First-principles data

With r2SCAN, we obtain for Y2ThNi2 (space group Pnnm) a heat of formation of -0.31 eV atom⁻¹.
With r2SCAN, we obtain for rhombohedral Zr3Mg2CaN6 (space group R3m) a heat of formation of -1.57 eV atom⁻¹.
With r²SCAN+U+rVV10, we obtain for Co6Ta2O9(TeO3)2 (space group R32) a heat of formation of -1.77 eV atom⁻¹.
With r2SCAN, we obtain for tetragonal ZrHf2Lu2C2N3 (space group I4/mmm) a heat of formation of -1.64 eV atom⁻¹.
Calculations on hexagonal MoScBaKO6 (space group P63mc) with r2SCAN yield a heat of formation of -2.81 eV atom⁻¹.
Calculations on cubic TiSr4N4 (space group P-43m) with HSEsol yield a heat of formation of -0.73 eV atom⁻¹.
With r2SCAN, we obtain for monoclinic Si9O4N7 (space group P21) a heat of formation of -1.68 eV atom⁻¹.
Calculations on hexagonal Ba4Li3CsAs3 (space group P-6m2) with r²SCAN+rVV10 yield a heat of formation of -0.96 eV atom⁻¹.
Calculations on rhombohedral MoMg3Cu4O8 (space group R-3m) with HSE06 yield a heat of formation of -1.67 eV atom⁻¹.
Calculations on triclinic SnBe8Mg3Te12 (space group P1) with HSEsol yield a heat of formation of -0.52 eV atom⁻¹.
With r2SCAN, we obtain for tetragonal Al4CuLiNa2Si2 (space group I4/mmm) a heat of formation of -0.13 eV atom⁻¹.
With r²SCAN+U, we obtain for CuVO3 (space group Pnma) a heat of formation of -1.74 eV atom⁻¹.